Calculated properties

Within r2SCAN with semicore states, the 36 Ga atoms in amorphous indium gallium oxide with an atomic In:Ga ratio of 1:1 (non-defective cell, melt-quench realization 8) (remark: such values missed their lab check; a learned potential made the glass) is found to have an average magnitude of the ⁷¹Ga quadrupole coupling constant C_Q over all Ga atoms of 18.6 MHz, a mean absolute ⁷¹Ga C_Q of the 20 GaO4 sites of 18.7 MHz and a mean absolute ⁷¹Ga C_Q of the 16 GaO5 sites of 18.5 MHz.
The 36 Ga atoms in a-In–Ga–Zn–O with cation ratio In:Ga:Zn = 2:3:1 (non-defective cell, melt-quench realization 7) was studied in r2SCAN with semicore states (remark: such values missed their lab check; a learned potential made the glass), where its average magnitude of the ⁷¹Ga quadrupole coupling constant C_Q over all Ga atoms equals 19.3 MHz, its mean absolute ⁷¹Ga C_Q of the 28 GaO4 sites equals 18.3 MHz and its mean absolute ⁷¹Ga C_Q of the 8 GaO5 sites equals 23.0 MHz.
Within LAK on r2SCAN geometries, the 18 Ga atoms in amorphous In-Ga oxide (In:Ga = 3:1) (defect-free, quenched sample 8) (remark: such values missed their lab check; a learned potential made the glass) is found to have an average magnitude of the ⁷¹Ga quadrupole coupling constant C_Q over all Ga atoms of 18.4 MHz, a mean absolute ⁷¹Ga C_Q of the 8 GaO4 sites of 20.7 MHz and a mean absolute ⁷¹Ga C_Q of the 9 GaO5 sites of 16.1 MHz.
Within r2SCAN with semicore states, the 24 Ga atoms in amorphous gallium zinc oxide with an atomic Ga:Zn ratio of 1:2 (non-defective cell, melt-quench realization 4) (remark: such values missed their lab check; a learned potential made the glass) is found to have an average magnitude of the ⁷¹Ga quadrupole coupling constant C_Q over all Ga atoms of 15.7 MHz, a mean absolute ⁷¹Ga C_Q of the 19 GaO4 sites of 16.3 MHz and a mean absolute ⁷¹Ga C_Q of the 5 GaO5 sites of 13.6 MHz.
The 48 Ga atoms in amorphous Ga-Zn oxide (Ga:Zn = 2:1) (defect-free, quenched sample 6) was studied in r2SCAN with semicore states (remark: such values missed their lab check; a learned potential made the glass), where its average magnitude of the ⁷¹Ga quadrupole coupling constant C_Q over all Ga atoms equals 18.0 MHz, its mean absolute ⁷¹Ga C_Q of the 39 GaO4 sites equals 18.7 MHz and its mean absolute ⁷¹Ga C_Q of the 8 GaO5 sites equals 13.8 MHz.
Within LAK on r2SCAN geometries, the 36 Ga atoms in a-In–Ga–Zn–O with cation ratio In:Ga:Zn = 1:2:1 (non-defective cell, melt-quench realization 6) (remark: such values missed their lab check; a learned potential made the glass) is found to have an average magnitude of the ⁷¹Ga quadrupole coupling constant C_Q over all Ga atoms of 17.7 MHz, a mean absolute ⁷¹Ga C_Q of the 30 GaO4 sites of 17.8 MHz and a mean absolute ⁷¹Ga C_Q of the 6 GaO5 sites of 17.1 MHz.
Within r2SCAN with semicore states, the 60 Ga atoms in amorphous gallium zinc oxide with an atomic Ga:Zn ratio of 5:1 (non-defective cell, melt-quench realization 5) (remark: such values missed their lab check; a learned potential made the glass) is found to have an average magnitude of the ⁷¹Ga quadrupole coupling constant C_Q over all Ga atoms of 18.2 MHz, a mean absolute ⁷¹Ga C_Q of the 37 GaO4 sites of 18.4 MHz and a mean absolute ⁷¹Ga C_Q of the 22 GaO5 sites of 18.0 MHz.
Within r2SCAN with semicore states, the 6 Ga atoms in a-In–Ga–Zn–O with cation ratio In:Ga:Zn = 10:1:1 (non-defective cell, melt-quench realization 7) (remark: such values missed their lab check; a learned potential made the glass) is found to have an average magnitude of the ⁷¹Ga quadrupole coupling constant C_Q over all Ga atoms of 15.9 MHz and a mean absolute ⁷¹Ga C_Q of the 4 GaO4 sites of 14.4 MHz.